DFT results

Compound & Symmetry & System & Theory & Remark & Result \\
\hline
TiMnCo$_{2}$ intermetallic & P4/mmm, No. 123 & - & PBEsol & - & orbital contribution to the magnetic moment of the most magnetic element 0.018 μ_B \\
chromium vanadium niobium nitride CrVNbN$_{3}$ & I4mm, No. 107 & fixed CrTiNbN$_{3}$ cell & r2SCAN & doubtful & orbital contribution to the magnetic moment of the most magnetic element -0.023 μ_B \\
Mn$_{2}$CoIn intermetallic & F$\bar{4}$3m, No. 216 & (001) biaxial strain, ε = +3.6% & WC & doubtful & orbital contribution to the magnetic moment of the most magnetic element 0.022 μ_B; energy relative to the unstrained structure 13.54 meV per atom; mean in-plane stress (negative in compression) 3.896 GPa \\
FePt2Ni & Pmmm & - & rVV10 & - & orbital contribution to the magnetic moment of the most magnetic element 0.077 μ_B \\
manganese iron rhodium germanide MnFeRhGe & F$\bar{4}$3m, No. 216 & (111) biaxial strain, ε = -1.6% & LDA & - & orbital contribution to the magnetic moment of the most magnetic element 0.037 μ_B \\
manganese rhodium cobalt silicide MnRhCoSi & F$\bar{4}$3m, No. 216 & (001) biaxial strain, ε = -3% & PBEsol & - & orbital contribution to the magnetic moment of the most magnetic element 0.021 μ_B; energy relative to the unstrained structure 18.13 meV per atom \\
inverse Heusler Mn$_{2}$CoGe & F$\bar{4}$3m, No. 216 & ε$_{biax}$ = -2.25% in the (001) plane, all other strains zero & LDA & - & orbital contribution to the magnetic moment of the most magnetic element 0.011 μ_B; energy relative to the unstrained structure 18.94 meV per atom; mean in-plane stress (negative in compression) -13.14 GPa \\
TaIrCo$_{4}$ intermetallic & F$\bar{4}$3m, No. 216 & ε$_{biax}$ = +1.5% in the (001) plane, all other strains zero & r2SCAN & doubtful & orbital contribution to the magnetic moment of the most magnetic element 0.070 μ_B; energy relative to the unstrained structure 9.124 meV per atom; mean in-plane stress (negative in compression) 7.864 GPa \\
VFeCoAg intermetallic & Pmmm, No. 47 & - & PBEsol & doubtful & orbital contribution to the magnetic moment of the most magnetic element 0.054 μ_B \\
TiOsFeAl & F-43m & +2.4% biaxial strain in the (001) plane & PBEsol & - & orbital contribution to the magnetic moment of the most magnetic element 0.078 μ_B; energy relative to the unstrained structure 15.30 meV per atom; mean in-plane stress (negative in compression) 7.979 GPa \\
tetragonal Heusler Rh$_{2}$CoSb & - & - & vdW-DF2 & - & orbital contribution to the magnetic moment of the most magnetic element 0.117 μ_B \\
lanthanum manganese titanium silicide LaMnTiSi$_{2}$ & I$\bar{4}$m2, No. 119 & - & LDA & - & orbital contribution to the magnetic moment of the most magnetic element 0.038 μ_B; VRH Poisson's ratio 0.301 \\
MnFe2Al3 & P4/mmm & - & PBEsol & - & orbital contribution to the magnetic moment of the most magnetic element 0.042 μ_B; VRH Poisson's ratio 0.260; longitudinal acoustic velocity (polycrystalline average) 7.319 km s⁻¹; aggregate shear-wave velocity V$_{S}$ 4.167 km s⁻¹; elastic Debye temperature θ$_{D}$ 604.7 K \\
Co$_{3}$Ga intermetallic & Pm$\bar{3}$m, No. 221 & (001) biaxial strain, ε = +1% & WC & - & orbital contribution to the magnetic moment of the most magnetic element 0.098 μ_B \\
VFeCoGa intermetallic & F$\bar{4}$3m, No. 216 & +1.6% [001] uniaxial strain, lateral dimensions fixed & PBEsol & - & orbital contribution to the magnetic moment of the most magnetic element 0.004 μ_B; energy relative to the unstrained structure 2.270 meV per atom; uniaxial stress σ (positive in tension) 4.043 GPa \\
CoPd intermetallic & R$\bar{3}$m, No. 166 & P = 6 GPa & PBEsol & - & orbital contribution to the magnetic moment of the most magnetic element 0.097 μ_B \\